{"formula": "BeZnSi2P4", "sg": "No. 82", "xc": "derived from a search for surface states (r²SCAN)", "remark": "may differ on a face or cut of like energy", "semi-local surface gap normalised to the bulk value, Eg,surf/Eg,bulk [%]": 55}